DFT results

compound  method  remark  result
gas-phase reaction GeF2Cl2 → GeF2Cl + Cl  a collision-limit estimate on ωB97M(2)//PBE0-D3(BJ)  not checked against measurements  upper bound on log10(k∞/s⁻¹) at 200 °C -25.3; upper bound on log10(k∞/s⁻¹) at 300 °C -17.8; upper bound on log10(k∞/s⁻¹) at 400 °C -12.6
the gas-phase reaction CF → C + F  a collision-limit estimate on r2SCAN-D4//PBE0-D3(BJ)  not checked against measurements  upper bound on log10(k∞/s⁻¹) at 200 °C -45.8; upper bound on log10(k∞/s⁻¹) at 300 °C -35.1; upper bound on log10(k∞/s⁻¹) at 400 °C -27.5
gas-phase reaction InCl2(NEtMe) → InCl2 + NEtMe  a collision-limit estimate on CCSD(T)//PBE0-D3(BJ)  not checked against measurements  upper bound on log10(k∞/s⁻¹) at 200 °C -6.8; upper bound on log10(k∞/s⁻¹) at 300 °C -2.2; upper bound on log10(k∞/s⁻¹) at 400 °C 1.1
gas-phase reaction AlCl2(OiPr) → AlCl2 + OiPr  a collision-limit estimate on r2SCAN-D4//PBE0-D3(BJ)  not checked against measurements  upper bound on log10(k∞/s⁻¹) at 200 °C -30.0; upper bound on log10(k∞/s⁻¹) at 300 °C -21.3; upper bound on log10(k∞/s⁻¹) at 400 °C -15.2
gas-phase reaction Pt(CO)4 → Pt(CO)3 + CO  a collision-limit estimate on PBE0-D3(BJ)  not checked against measurements; at the collision or kT/h limit  upper bound on log10(k∞/s⁻¹) at 400 °C 13.1
gas-phase reaction AsH2(iPr) → AsH2 + iPr  a collision-limit estimate on ωB97M(2)//PBE0-D3(BJ)  not checked against measurements  upper bound on log10(k∞/s⁻¹) at 200 °C -8.9; upper bound on log10(k∞/s⁻¹) at 300 °C -4.1; upper bound on log10(k∞/s⁻¹) at 400 °C -0.8
gas-phase reaction AlF3(C2H4) → AlF3 + C2H4  a collision-limit estimate on CCSD(T)//PBE0-D3(BJ)  not checked against measurements  upper bound on log10(k∞/s⁻¹) at 200 °C 9.7; upper bound on log10(k∞/s⁻¹) at 300 °C 10.9; upper bound on log10(k∞/s⁻¹) at 400 °C 11.7
gas-phase reaction Hf(NMe2)3(OCH2CF3) → Hf(NMe2)3 + OCH2CF3  a collision-limit estimate on CCSD(T)//PBE0-D3(BJ)  not checked against measurements  upper bound on log10(k∞/s⁻¹) at 200 °C -39.3; upper bound on log10(k∞/s⁻¹) at 300 °C -28.9; upper bound on log10(k∞/s⁻¹) at 400 °C -21.6
the gas-phase reaction BF3(NH3) → BF3 + NH3  a collision-limit estimate on ωB97M-V//PBE0-D3(BJ)  not checked against measurements  upper bound on log10(k∞/s⁻¹) at 200 °C 8.4; upper bound on log10(k∞/s⁻¹) at 300 °C 9.9; upper bound on log10(k∞/s⁻¹) at 400 °C 11.0
gas-phase reaction Si(iBu)(OMe)3 → Si(OMe)3 + iBu  a collision-limit estimate on CCSD(T)//PBE0-D3(BJ)  not checked against measurements  upper bound on log10(k∞/s⁻¹) at 200 °C -22.8; upper bound on log10(k∞/s⁻¹) at 300 °C -15.2; upper bound on log10(k∞/s⁻¹) at 400 °C -9.9
gas-phase reaction MgCl(NH2) → MgCl + NH2  a collision-limit estimate on CCSD(T)//PBE0-D3(BJ)  not checked against measurements  upper bound on log10(k∞/s⁻¹) at 200 °C -21.1; upper bound on log10(k∞/s⁻¹) at 300 °C -14.4; upper bound on log10(k∞/s⁻¹) at 400 °C -9.7
the gas-phase reaction [Y(iBu)3]2 → 2 Y(iBu)3  a collision-limit estimate on r2SCAN-D4//PBE0-D3(BJ)  not checked against measurements  upper bound on log10(k∞/s⁻¹) at 200 °C -0.4; upper bound on log10(k∞/s⁻¹) at 300 °C 3.3; upper bound on log10(k∞/s⁻¹) at 400 °C 6.0